{"formula": "Al3PAsSb", "sg": "Cm, no. 8", "case": "+6.75% shear strain between [010] and [001]", "xc": "r2SCAN", "energy relative to the unstrained cell [meV/atom]": 15.30, "shear stress [GPa]": 3.009}
{"formula": "PbGeSiN4", "sg": "Imma", "xc": "r2SCAN", "formation energy [eV/atom]": 0.25}
{"formula": "vanadium monohydride (VH)", "sg": "Cccm, no. 66", "xc": "PBEsol+DMFT", "largest lasting moment of a d shell in the paramagnet [μB]": 0.115, "largest instantaneous moment of a d shell [μB]": 1.821, "mass enhancement of the quasiparticles": 1.264}
{"formula": "Ba4BiTe2Br", "sg": "I4/mmm", "xc": "PBEsol", "volume [Å³/atom]": 41.5}